DFT results

HISS run on V_O near the SiO2/4H-SiC interface, polar (0001) and (000-1) faces, 0.7 Å into the a-SiO2 from interface 2, (000-1) C face of 4H-SiC in contact with SiO2 (remark: one site in one model; one charge is only metastable; the defect moves or rebonds away from this site; the same calculation in HSE06 missed its lab check) finished: 0/-2 trap level above the valence band edge of 4H-SiC = 4.00 eV
HISS run on Si on C's site near the interface of Al2O3 on 4H-SiC(0001), 0.5 Å into the 4H-SiC from interface 2, the C face, (000-1), of 4H-SiC against Al2O3, at a site bonded to 1 O + 3 Si (remark: one site in one model; a metastable level in HSE06; involves a charge that breaks a bond of the interface's own; not converged with the cell's size; the same calculation in HSE06 missed its lab check) finished: 0/-1 trap level above the valence band edge of 4H-SiC = 2.41 eV, -1/-2 trap level above the valence band edge of 4H-SiC = 1.48 eV